Computed values

With LAK on r2SCAN geometries, we obtain for Si3Ge (P-4m2) with 12.5% of the Ge atoms replaced by P (1.5×10²¹ cm⁻³) (ordered alloy, neutral dopants in a periodic supercell, undoped r2SCAN lattice parameters, without SOC) (remark: the same calculation in HSE06 missed its lab check) an optical effective mass for the same electron doping modeled by a rigid Fermi-level shift in the undoped host of 0.473 m_0 and a rigid-band unscreened plasma energy of the pristine host at equal electron density of 2.10 eV.

With rev-vdW-DF2, we obtain for CH3CH2C(O)CCHC* → CH3CHC(O)CCHC* + H* on Mo(110) a d(C–H) at the transition state for the bond being cleaved of 1.45 Å, a TS imaginary mode frequency with a frozen slab (absolute value) of 814 cm^-1, a transition-state net Bader charge of the adsorbate of -2.13 e and a ΔE_ZPE‡ for the forward reaction of -0.14 eV.

Calculations on a pair made of a carbon self-interstitial and a titanium atom occupying a silicon lattice site in 4H-SiC (space group No. 186) (4H polytype, charge -2, Cs symmetry, local vibrational mode: the 2nd highest of 2, mainly a stretch of Si-C) with r2SCAN meta-GGA yield a KE(defect C)/KE(mode) of 0.39, an E_kin(atom)/E_kin(mode) for one C at 1.46 Å from the defect C of 0.38, a fraction of the mode's kinetic energy on a nearby Si atom of 0.08, a kinetic energy fraction of the mode localized on a Si neighbor at 1.73 Å from the defect C of 0.07 and a tilt of the defect C atom's oscillation direction away from the c-axis of 68 deg.

Calculations on CHCHC(CCH)CHC(a) → CHCC(CH)CHC(a) + CH(a) on the ruthenium (10-15) surface with r2SCAN+rVV10//rev-vdW-DF2 (remark: not checked against measurements) yield an energy of reaction with all species adsorbed separately of -0.12 eV.

Calculations on the product complex of the gas-phase ligand exchange ScCl3 + Al(N(CH3)2)3 → Sc(N(CH3)2)Cl2 + Al(N(CH3)2)2Cl (singlet) with ωB97X-D3(BJ) yield a separation of the aluminum and chlorine atoms between which the reaction forms a bond of 2.13 Å and a Mayer bond order of the Al–Cl bond formed in the reaction of 1.16.

With transition-state theory on rev-vdW-DF2//r2SCAN+rVV10, we obtain for the reaction [C4H10O3P]H* + HfCp(NMe2)3 → [C4H10O3P]Hf(C5H5)(NMe2)2* + HNMe2 (HfCp(NMe2)3 = (cyclopentadienyl)tris(dimethylamido)hafnium) at a full inhibitor layer of butylphosphonic acid (bound by BuPO3H2 → PC4H10O3* + ½ H2; 5.4 per nm²), less one molecule per cell, on bare W(110) (1.48 nm² cell, gas at 10 Pa) (remark: not checked against measurements; a higher saddle may lie on the way; a product has no bond to the surface, and might desorb; an unconfirmed saddle; the reference layer relaxed to a lower form; with estimated vibrations) a log10(k_rev/s⁻¹) at 250 °C of 7.6.

Calculations on the etch step (*N)SiF3 + HCl(g) → *NH + SiClF3(g) (HCl breaking the last Si-N back bond; once the site has reacted with 2 HF) on amorphous Si3N4 with 4.3 NH2 and 4.3 NH per nm² (at the Si that starts bonded to F at 1.58, F at 1.58, F at 1.58 and N at 1.67 Å, whose 1.67 Å bond breaks, 1.16 nm² cell) with HSE06-D3(BJ)//r2SCAN+rVV10 (remark: one patch of a glass that a learned potential made; one site of one small amorphous model; the surface is metastable, as it has a lower form) yield a computed initial thin-slab band gap including surface states of 4.66 eV, a slab HOMO energy vs. vacuum before the reaction step of -5.77 eV and an energy of the lowest unoccupied state of the initial slab, referenced to vacuum of -1.10 eV.

With transition-state theory on r2SCAN+rVV10, we obtain for one H2O molecule in B- and P-doped silica glass with B:P:Si = 3:2:14 (simulated as Si28B6P4O75) (remark: not checked against measurements; the glass is a bond-switching model; uncertain by an order of magnitude or more; a real film may be far more permeable; in some cells a lower path may be missing) a log10 of the permeation coefficient in mol/(m·s·Pa) (low-pressure limit, 200 °C, median of 5 cells) of -16.5, a log10 of the permeation coefficient in mol/(m·s·Pa) (low-pressure limit, 400 °C, median of 5 cells) of -16.2 and a log10 of the permeation coefficient in mol/(m·s·Pa) (low-pressure limit, 900 °C, median of 5 cells) of -15.8.

Calculations on the reaction O-H* + SnMe4 → O-SnMe3* + CH4 (first ligand exchange) on amorphous InGaZnO4 with 6.9 OH per nm² (1.16 nm² cell) with RPBE//r2SCAN+rVV10 (remark: r2SCAN+rVV10 missed its lab check on barriers; one patch of a glass that a learned potential made) yield an intrinsic activation energy (adsorbed state to transition state) of 1.12 eV, an energy of the transition state with respect to the infinitely separated reactants of 1.62 eV, a reverse activation energy relative to the adsorbed products of 1.53 eV and an overall E_a (max. rise from any state to a later state, incl. desorption) of 1.62 eV.

Calculations on gaseous AgMe (name: methylsilver) with B2GP-PLYP-D3(BJ)//ωB97X-D3(BJ) (remark: not checked against measurements) yield a vertical IP of 8.56 eV, an adiabatic IP of 8.27 eV, an EA_v of 0.39 eV, an EA_adiab of 0.45 eV and a vertical electron detachment energy of the anion of 0.47 eV.

With optB88-vdW//rev-vdW-DF2, we obtain for the reaction SiCl2N(CH3)2* → SiClN(CH3)2* + Cl* on Si-terminated TiSi(210) (axes b < c < a) (remark: not checked against measurements) an energy of reaction with all species adsorbed separately of -0.17 eV.

Calculations on the formation of the TiClBr⁺/Cl⁻ ion pair in electron collisions with free TiCl2Br molecules with B2GP-PLYP-D3(BJ)//ωB97X-D3(BJ) (remark: not checked against measurements) yield a thermochemical onset at 0 K of 8.98 eV.